Simulation summary

formula, space group, case, functional, result
monoclinic CaYAlGeO6, "P21, #4", -, r2SCAN, volume 10.3 Å³ per atom
rhombohedral Mn3VS4, "R-3m, #166", "neutral vanadium vacancy defect, V-rich", r2SCAN+rVV10, defect formation energy 1.53 eV